Simulation summary

| Compound | Case | Functional | Remark | ¹¹⁵In nuclear quadrupole coupling constant (C_Q) [MHz] |
|---|---|---|---|---|
| underdense amorphous InGaZnO4 of density 4.75 g/cm³ | In atom (bonded to 4 O; 3.67 Å from the defect) at an O vacancy (charge +2; the missing O was bonded to 1 In and 2 Ga; nearest metals Ga at 1.9 Å, Ga at 2.0 Å, In at 2.4 Å, Ga at 3.3 Å and Ga at 3.5 Å) | LAK on r2SCAN geometries | such values missed their lab check, which had only other elements; a learned potential made the glass; the sign means little, as η is near 1 | 350 |